{"formula": "the reactant complex of the gas-phase ligand exchange SnHCl3 + BH3 → SnH2Cl2 + BH2Cl", "case": "singlet", "xc": "ωB97X-D3(BJ)", "B-Cl distance (bond that the reaction forms) [Å]": 3.70, "B-Cl Mayer bond order (bond that the reaction forms)": 0.00}
{"formula": "product complex (PC) for the ligand exchange BCl2CH2CH3(g) + Zn(C2H5)2(g) → BCl(CH2CH3)2(g) + Zn(C2H5)Cl(g)", "case": "singlet state", "xc": "ωB97X-D3(BJ)", "B-Cl distance (bond that the reaction breaks) [Å]": 2.01, "B-Cl Mayer bond order (bond that the reaction breaks)": 0.68, "Zn-C distance (bond that the reaction breaks) [Å]": 3.42, "Zn-C Mayer bond order (bond that the reaction breaks)": 0.00, "B-C distance (bond that the reaction forms) [Å]": 1.59, "B-C Mayer bond order (bond that the reaction forms)": 1.16}
{"formula": "gaseous BCl2(hmds)⁺", "case": "doublet, cation of: (bis(trimethylsilyl)amino)dichloroborane", "xc": "ωB97X-D3(BJ)", "B-Cl distance (center to ligand) [Å]": 1.725, "B-N distance [Å]": 1.460, "Cl-B-Cl angle [degrees]": 124, "Cl-B-N angle [degrees]": 118}